First-principles data

Crystal; Symmetry; Theory; Elastic modulus c24 [GPa]; Elastic modulus c25 [GPa]; Elastic modulus c26 [GPa]; Elastic modulus c34 [GPa]; Elastic modulus c35 [GPa]; Elastic modulus c36 [GPa]
C28H28CdCl2N8; P-1; r2SCAN+rVV10; 0.7; -1.0; -0.2; -3.3; -1.5; -2.4